DFT results

Compound, Symmetry, Functional, Result
ZrTiGe, I4/mmm, PBE, largest atomic moment 0.18 μB; magnetisation 0.05 T; size of the spin polarisation at Fermi level 3 %; lead of parallel spins over the best other order 0.0 meV per magnetic atom
KFe2O3, Cm, r2SCAN+U, magnetic moment 0.00 μB per atom